Computed values

trigonal MnFeNi in P3m1, -0.75% [0001] uniaxial strain
functional: optB88-vdW
mean atomic volume: 10 Å3/atom

rhombohedral Sc2CO in R-3m, under biaxial strain of +1.6% in the (0001) plane
functional: PBEsol
calculated bandgap: 0.0 eV

cubic CsCuMoS4 in F-43m
functional: SCAN
remark: doubtful: it includes the strain energy of another functional's geometry
E_form: -0.7 eV/atom

In2GeSiO7 in Cm, +4.5% shear strain between [100] and [010]
functional: HSE06@PBE
calculated direct gap Eg,dir: 4.251 eV

orthorhombic Nb2CuAl in Pmmm
functional: LAK
remark: doubtful
mean Fermi velocity ⟨vF⟩: 3.821 10⁵ m/s

Hf2SnSiO8 in I-4m2, +3% biaxial strain in the (001) plane, other dimensions held
functional: PBE
me*: 0.53 m₀

monoclinic SbPO5 in C2/c, [010]–[100] shear strain: +2.4%
functional: LDA
calculated bandgap: 3.0 eV

tetragonal NbAlN in P4/nmm
functional: PBE
DOS within ~0.2 eV of EF: 0.381 states/eV per atom

hexagonal NbVN2 in P-6m2
functional: MS2
mean atomic volume: 10 Å3/atom

diamond-cubic Ge in Fd-3m
functional: GFN1-xTB (tight binding)
Vickers hardness (empirical model): 4.953 GPa
longitudinal wave velocity of the polycrystalline aggregate: 4.783 km/s
transverse wave speed cT in a polycrystalline solid: 2.575 km/s
Debye temperature ΘD from the average sound velocity: 295.2 K
experiment: Knoop hardness = 800 kgf/mm² (diamond, 298 K), longitudinal speed of sound = 5400 m/s, or 5.4 km/s (low frequency), transverse speed of sound = 3.1 km/s (293 K), Debye temperature = 360 K (diamond type)

hexagonal InGaSeTe in P-6m2
functional: PBE+D3(BJ)
E_form: -0.3 eV/atom

tetragonal WMoO6 in I4/mmm, under biaxial strain of +1.5% in the (100) plane
functional: HSE06@PBE
calculated direct gap Eg,dir: 1.895 eV

NbMo3Se8 in Pmm2
functional: GFN1-xTB (tight binding)
remark: doubtful: it relaxed to a cell whose proportions differ from the given one's by over 8%
mean atomic volume: 19 Å3/atom

MoSSe, free-standing 2D crystal
functional: PBE
remark: doubtful
DOS within ~0.2 eV of EF: 0.439 states/eV per atom

SrTiO3 in P3m1
functional: PBEsol
E_form: -2.9 eV/atom
experiment: SrTiO3 (perovskite, Pm-3m): formation enthalpy = -397 kcal/mol (298 K)

Ga6P5As in P3m1, +4.5% shear strain between [0001] and [1-100]
functional: r2SCAN
lowest zone-centre optic mode frequency (negative when imaginary): 47.18 cm^-1
mean electronic dielectric constant ε∞: 9.498
polarization-averaged long-wavelength refractive index: 3.082

hexagonal Ba2CuS3 in P-6
functional: LDA
DOS within ~0.2 eV of EF: 0.999 states/eV per atom
highest spin moment of any atom: 0.000 μ_B

orthorhombic Tl2InI3 in Cmmm
functional: MACE-MPA-0 (machine-learned potential)
mean atomic volume: 39 Å3/atom

TaNiAl2 in I-4m2, +3% uniaxial strain along [110]
functional: EAM (force field)
remark: doubtful: it relaxed to a cell whose proportions differ from the given one's by over 8%
mean atomic volume: 15 Å3/atom

orthorhombic Cs4InVP4 in I222
functional: PBE+SOC
remark: doubtful: it includes the strain energy of another functional's geometry
E_form: -0.6 eV/atom

hexagonal niobium monophosphide in P-6m2, under biaxial strain of -2.25% in the (10-10) plane
functional: PBEsol
mean atomic volume: 15 Å3/atom

AlB3N2As2 in P3m1
functional: r²SCAN+rVV10
E_form: -0.1 eV/atom

tetragonal InLiO in P4/mmm, under biaxial strain of +1.5% in the (110) plane
functional: PBEsol
a-axis length: 2.978 angstrom
lattice constant c: 4.528 angstrom
calculated density: 5.699 g cm⁻³
mean NN distance: 2.135 angstrom
shortest In–neighbor distance in the first coordination shell: 2.264 angstrom
maximum first-shell bond length around indium: 2.264 angstrom

CsInO2 in P63/mmc
functional: r²SCAN+D4
mh* (harmonic average over directions): 0.979 m₀

hexagonal MoReTe4 in P-6m2
functional: r²SCAN+rVV10
DOS within ~0.2 eV of EF: 0.320 states/eV per atom
spin polarisation in the vicinity of the Fermi level: 77.76 %
highest spin moment of any atom: 1.006 μ_B

monoclinic MgCoO2 in Cm
functional: PBE
mean atomic volume: 12 Å3/atom

trigonal GaAlN2 in P3m1
functional: PBEsol
calculated density: 4.743 g cm⁻³
mean NN distance: 1.910 angstrom
a-axis length: 3.147 angstrom
lattice constant c: 15.28 angstrom
⟨dNN⟩ (N site, 4-fold coordination): 1.922 angstrom

GeSiO4 in P1, P1 order with 50% unlike pairs
functional: SevenNet-l3i5 (machine-learned potential)
remark: doubtful: the cells may differ in a second way, such as a distortion that only some of them made, so their differences needn't come from the stated change
E_form: -2.2 eV/atom

monoclinic Hf3ZrS6Se2 in Pm, under biaxial strain of +1.5% in the (001) plane
functional: HSE06
calculated direct gap Eg,dir: 1.483 eV

monoclinic Rb2O6IBr in Cm, at the lattice parameters of Cs2O6IBr
functional: PBEsol
remark: doubtful
mean NN distance: 2.022 angstrom

monoclinic Hg3S2Te in C2
functional: HSE06
calculated bandgap: 1.2 eV

monoclinic Mg3Zn5O8 in Pm
functional: MACE-MPA-0 (machine-learned potential)
E_form: -2.0 eV/atom